Calculated properties

4H-silicon carbide in P6_3mc, No. 186, Si–Si complex (Si_C–Si_C), 4H, charge +1, S = 1/2, two hexagonal C sites, approx. Cs symmetry; DD-PBE0 on HSE06 geometries; total net spin on carbon atoms: 0.29 electrons; total net spin on silicon atoms: 0.71 electrons
C (carbon) in Fd-3m, No. 227, Li at a substitutional site (Li_C), defect charge 0, electron spin 3/2, point symmetry close to C_3v; PBEsol on HSE06 geometries; total net spin on carbon atoms: 2.70 electrons; total net spin on lithium atoms: 0.30 electrons
ordered Hf0.5Zr0.5O2 in Pc, No. 7, C–C complex (C_O–C_O), polar orthorhombic phase, Hf and Zr in alternating (001) planes, charge state +1, S = 1/2, at the O site with 2 Hf and 2 Zr neighbours (mean 2.19 Å) and the O site with 2 Hf and 2 Zr neighbours (mean 2.19 Å), approximate C1 symmetry; PBEsol on HSE06 geometries (remark: this charge is never the stable one); total net spin on carbon atoms: 0.46 electrons; total net spin on hafnium atoms: 0.05 electrons; total net spin on oxygen atoms: 0.21 electrons; total net spin on zirconium atoms: 0.28 electrons